compound	symmetry	system	method	remark	formation enthalpy [eV]
Cd5ZnSTe5	No. 25	neutral Cd vacancy defect (site 3 of 5), pure-element reservoirs, 24-atom supercell	GGA-PBEsol	-	2.37
CaP2N4	No. 9	neutral Ca vacancy defect, pure-element reservoirs, 28-atom supercell	PET-OMat-S (machine-learned potential)	-	6.82
Ti2Ir9Ni	P4/mmm	neutral Ni vacancy, 48-atom cell, from the pure elements	r²SCAN	-	1.65
VSi2	I4/mmm	neutral H interstitial, 27-atom cell, V-rich	r²SCAN	-	0.43
IrPTe	No. 198	neutral Ir vacancy defect, pure-element reservoirs, 24-atom supercell	MACE-MPA-0 (machine-learned potential)	-	2.91
Mo4Cr	No. 87	neutral Mo vacancy defect, 25-site supercell, μ_Mo at the Mo-rich limit	r²SCAN	-	3.04
SrAg3Se3	R-3	neutral B interstitial, 28-atom cell, from the pure elements	mBEEF	doubtful: it includes the strain energy of another functional's geometry	-0.72
AgNi5Se8	I-4m2	neutral Ag-on-Ni antisite (6-fold site), 28-atom cell, from the pure elements	LDA	doubtful: it includes the strain energy of another functional's geometry	0.99
Zr2TiTe6	-	neutral Te vacancy (next to 2 Ti and 1 Zr) in a sheet, 27-atom cell, from the pure elements	GGA-PBEsol	-	2.06
ordered Cd0.25Zn0.75O	No. 6	neutral Cd vacancy defect (site 1 of 2), pure-element reservoirs, 32-atom supercell	SOGGA	doubtful: it includes the strain energy of another functional's geometry	4.49
TiNb2Ge2	No. 127	neutral Nb vacancy defect, pure-element reservoirs, 30-atom supercell	r²SCAN+rVV10	doubtful: it includes the strain energy of another functional's geometry	2.59
ZnSn2	No. 225	neutral H in an interstitial position, 24-site supercell, μ_Sn at the Sn-rich limit	vdW-DF-cx	doubtful: it includes the strain energy of another functional's geometry	1.00
RuAuZn2	No. 123	neutral Zn on the Au site, pure-element reservoirs, 32-atom supercell	HSE	doubtful: it includes the strain energy of another functional's geometry	-0.09
ordered InP0.25As0.5Sb0.25	No. 111	neutral Sb on the As site, pure-element reservoirs, 32-atom supercell	MACE-MPA-0+D3(BJ) (machine-learned potential)	-	0.33
TiMo3S2Se6	No. 156	neutral S vacancy defect (site 1 of 2), pure-element reservoirs, 48-atom supercell	r²SCAN	doubtful: it includes the strain energy of another functional's geometry	3.44
MgPtNiAl	No. 216	neutral Al on the Ni site, pure-element reservoirs, 32-atom supercell	GGA-PBEsol	-	0.74